When CaAl2P2 (R-3m, No. 166) is calculated with r²SCAN, the D_calc is 2.425 g/cm3, the nearest-neighbor distance averaged over all atoms is 2.527 Å, the lattice parameter a is 3.840 Å, the unit-cell edge length c is 25.09 Å and the average P-site bond length (3 nearest neighbors) is 2.429 Å.
When CoZn (Pm-3m, No. 221) is calculated with r²SCAN, the D_calc is 8.864 g/cm3, the nearest-neighbor distance averaged over all atoms is 2.473 Å, the lattice parameter a is 2.856 Å and the average Zn-site bond length (8 nearest neighbors) is 2.473 Å.
In experiments on Li2SnO3 (β, C2/c), the density is 4.98 g/cm³ (single crystal, X-ray density, X-ray diffraction). We ran r²SCAN on Li2SnO3 (Cmc21) and found that its D_calc is 4.210 g/cm3, its nearest-neighbor distance averaged over all atoms is 1.940 Å, its lattice parameter a is 9.972 Å, its lattice parameter b is 5.595 Å, its unit-cell edge length c is 5.106 Å and its average Sn-site bond length (4 nearest neighbors) is 1.974 Å.
When Ti2Mo2CN3 (Imm2, No. 44) is calculated with r²SCAN, the D_calc is 7.147 g/cm3, the nearest-neighbor distance averaged over all atoms is 2.088 Å, the lattice parameter a is 4.261 Å, the lattice parameter b is 4.298 Å, the unit-cell edge length c is 8.669 Å and the average Mo-site bond length (6 nearest neighbors) is 2.171 Å.
We ran HSE on Pb3STeSe (Cmcm) and found that its D_calc is 7.847 g/cm3, its nearest-neighbor distance averaged over all atoms is 3.007 Å, its lattice parameter a is 6.255 Å, its lattice parameter b is 18.63 Å, its unit-cell edge length c is 6.249 Å and its average bond length from Se to its 6 closest atoms is 3.112 Å.
When Au2CdSiS4 (Pmn2_1, No. 31) is calculated with r²SCAN, the D_calc is 6.072 g/cm3, the nearest-neighbor distance averaged over all atoms is 2.240 Å, the lattice parameter a is 7.776 Å, the lattice parameter b is 7.129 Å, the unit-cell edge length c is 6.538 Å and the average Cd-site bond length (4 nearest neighbors) is 2.636 Å.
We ran r²SCAN on Cs2SnCl4Br2 (C2/m, No. 12) and found that its D_calc is 3.780 g/cm3, its nearest-neighbor distance averaged over all atoms is 2.769 Å, its lattice parameter a is 12.86 Å, its lattice parameter b is 7.446 Å, its unit-cell edge length c is 6.295 Å and its conventional-cell β is 90.51 °.
When WV3N4 (Cmm2, No. 35) is calculated with GGA-PBEsol, the D_calc is 9.276 g/cm3, the nearest-neighbor distance averaged over all atoms is 2.067 Å, the lattice parameter a is 5.344 Å, the lattice parameter b is 5.514 Å, the unit-cell edge length c is 4.771 Å and the average V-site bond length (6 nearest neighbors) is 2.074 Å.
We ran HSE on Mg3CdSe4 (Cmmm, No. 65) and found that its D_calc is 4.939 g/cm3, its nearest-neighbor distance averaged over all atoms is 2.741 Å, its lattice parameter a is 7.811 Å, its lattice parameter b is 11.05 Å, its unit-cell edge length c is 3.906 Å and its average Cd-site bond length (6 nearest neighbors) is 2.804 Å.
When MgAl (Cmcm, No. 63) is calculated with GGA-PBEsol, the D_calc is 2.209 g/cm3, the nearest-neighbor distance averaged over all atoms is 2.842 Å, the lattice parameter a is 2.968 Å, the lattice parameter b is 11.05 Å, the unit-cell edge length c is 4.704 Å and the average Al-site bond length (11 nearest neighbors) is 2.948 Å.
We ran r²SCAN on Zr2Pt2GeC (R3m) and found that its D_calc is 10.04 g/cm3, its nearest-neighbor distance averaged over all atoms is 2.515 Å, its lattice parameter a is 4.260 Å, its unit-cell edge length c is 20.74 Å and its average C-site bond length (4 nearest neighbors) is 2.607 Å.
When Li2TaNbO6 (R3, No. 146) is calculated with GGA-PBEsol, the D_calc is 6.062 g/cm3, the nearest-neighbor distance averaged over all atoms is 1.931 Å, the lattice parameter a is 5.138 Å, the unit-cell edge length c is 13.79 Å, the average bond length from Nb to its 6 closest atoms is 1.992 Å and the average bond length from Ta to its 6 closest atoms is 1.994 Å.
We ran GGA-PBEsol on AlTaSe4 (P2/c, No. 13) and found that its D_calc is 6.713 g/cm3, its nearest-neighbor distance averaged over all atoms is 2.493 Å, its lattice parameter a is 5.680 Å, its lattice parameter b is 7.284 Å, its unit-cell edge length c is 6.269 Å and its conventional-cell β is 92.48 °.
We ran r²SCAN on KCa2InBr6 (R3, No. 146) and found that its D_calc is 3.389 g/cm3, its nearest-neighbor distance averaged over all atoms is 2.962 Å, its lattice parameter a is 7.876 Å, its unit-cell edge length c is 19.52 Å and its average Ca-site bond length (6 nearest neighbors) is 2.888 Å.
We ran r²SCAN on RbNaH2Cl4 (I422) and found that its D_calc is 2.254 g/cm3, its nearest-neighbor distance averaged over all atoms is 1.979 Å, its lattice parameter a is 6.906 Å, its unit-cell edge length c is 7.795 Å and its average Na-site bond length (8 nearest neighbors) is 3.247 Å.
When TaNb5C3 (Cm, No. 8) is calculated with r²SCAN, the D_calc is 8.980 g/cm3, the nearest-neighbor distance averaged over all atoms is 2.182 Å, the lattice parameter a is 5.427 Å, the lattice parameter b is 9.398 Å, the unit-cell edge length c is 4.941 Å and the conventional-cell β is 90.22 °.
When Rb3AgBr2 (I4/mmm, No. 139) is calculated with HSE, the D_calc is 3.213 g/cm3, the nearest-neighbor distance averaged over all atoms is 3.494 Å, the lattice parameter a is 5.032 Å, the unit-cell edge length c is 21.39 Å and the average Rb-site bond length (6 nearest neighbors) is 3.561 Å.
When YLu2F3Br6 (C2/m, No. 12) is calculated with r²SCAN+D3(BJ), the D_calc is 4.870 g/cm3, the nearest-neighbor distance averaged over all atoms is 2.436 Å, the lattice parameter a is 5.857 Å, the lattice parameter b is 12.94 Å, the unit-cell edge length c is 9.101 Å and the conventional-cell β is 105.5 °.
When LaCu2Sn3 (P6/mmm, No. 191) is calculated with GGA-PBEsol, the D_calc is 7.817 g/cm3, the nearest-neighbor distance averaged over all atoms is 2.839 Å, the lattice parameter a is 6.100 Å, the unit-cell edge length c is 4.101 Å and the average Sn-site bond length (8 nearest neighbors) is 2.876 Å.
When Rb4OBrI (I4mm) is calculated with r²SCAN, the D_calc is 3.482 g/cm3, the nearest-neighbor distance averaged over all atoms is 2.982 Å, the lattice parameter a is 5.498 Å, the unit-cell edge length c is 17.82 Å and the average distance from the Rb site to the atoms in its nearest-neighbour shell is 2.728 Å.
We ran r²SCAN on SrCuInSe3 (P2_1/m, No. 11) and found that its D_calc is 5.645 g/cm3, its nearest-neighbor distance averaged over all atoms is 2.656 Å, its lattice parameter a is 8.466 Å, its lattice parameter b is 4.080 Å, its unit-cell edge length c is 8.821 Å and its conventional-cell β is 103.8 °.
We ran r²SCAN on MoRu3 (P6_3/mmc, No. 194) and found that its D_calc is 11.86 g/cm3, its nearest-neighbor distance averaged over all atoms is 2.676 Å, its lattice parameter a is 5.462 Å, its unit-cell edge length c is 4.326 Å and its average Mo-site bond length (12 nearest neighbors) is 2.704 Å.
We ran GGA-PBEsol on IrIn2 (I4/mcm) and found that its D_calc is 11.89 g/cm3, its nearest-neighbor distance averaged over all atoms is 2.775 Å, its lattice parameter a is 6.425 Å, its unit-cell edge length c is 5.708 Å and its average Ir-site bond length (10 nearest neighbors) is 2.791 Å.
In the lab, PbTe (cubic, Fm-3m) shows a density of 8242 kg/m³ (300 K). When PbTe (lead telluride) (P6_3/mmc, No. 194) is calculated with HSE, the D_calc is 6.479 g/cm3, the nearest-neighbor distance averaged over all atoms is 3.174 Å, the lattice parameter a is 5.497 Å, the unit-cell edge length c is 6.558 Å and the average Pb-site bond length (4 nearest neighbors) is 3.200 Å.
When W2S3O3 (C2/m, No. 12) is calculated with r²SCAN, the D_calc is 5.026 g/cm3, the nearest-neighbor distance averaged over all atoms is 2.005 Å, the lattice parameter a is 8.241 Å, the lattice parameter b is 7.280 Å, the unit-cell edge length c is 5.639 Å and the conventional-cell β is 90.80 °.
When Tl2GeCl5Br (I4mm, No. 107) is calculated with HSE, the D_calc is 4.752 g/cm3, the nearest-neighbor distance averaged over all atoms is 2.597 Å, the lattice parameter a is 7.111 Å, the unit-cell edge length c is 10.21 Å and the average bond length from Tl to its 12 closest atoms is 3.579 Å.
We ran GGA-PBEsol on TiTaP (Pmmn, No. 59) and found that its D_calc is 9.364 g/cm3, its nearest-neighbor distance averaged over all atoms is 2.509 Å, its lattice parameter a is 3.413 Å, its lattice parameter b is 3.969 Å, its unit-cell edge length c is 6.802 Å and its average Ta-site bond length (8 nearest neighbors) is 2.636 Å.
We ran r²SCAN on RbNiSe2 (I-4m2, No. 119) and found that its D_calc is 4.917 g/cm3, its nearest-neighbor distance averaged over all atoms is 2.592 Å, its lattice parameter a is 4.078 Å, its unit-cell edge length c is 12.27 Å and its average Ni-site bond length (4 nearest neighbors) is 2.276 Å.
When Hf2N2O (I4/mmm, No. 139) is calculated with r²SCAN, the D_calc is 7.767 g/cm3, the nearest-neighbor distance averaged over all atoms is 2.016 Å, the lattice parameter a is 3.980 Å and the average Hf-site bond length (5 nearest neighbors) is 2.094 Å.
When NbVMo (P3m1, No. 156) is calculated with r²SCAN, the D_calc is 8.506 g/cm3, the nearest-neighbor distance averaged over all atoms is 2.684 Å, the lattice parameter a is 4.379 Å, the unit-cell edge length c is 2.819 Å and the average V-site bond length (8 nearest neighbors) is 2.731 Å.
We ran GGA-PBEsol on VFeSb (F-43m, No. 216) (+1.5% uniaxial strain along [001]) and found that its D_calc is 8.045 g/cm3, its nearest-neighbor distance averaged over all atoms is 2.484 Å, its minimum first-shell coordination distance d_min of V is 2.484 Å, its longest V–neighbour distance in the first coordination sphere is 2.484 Å and its mean ε_trans is -0.393 %.
When Zr2AgCu (P4mm, No. 99) is calculated with r²SCAN, the D_calc is 7.862 g/cm3, the nearest-neighbor distance averaged over all atoms is 2.818 Å, the lattice parameter a is 3.384 Å, the unit-cell edge length c is 6.527 Å and the average Zr-site bond length (14 nearest neighbors) is 3.139 Å.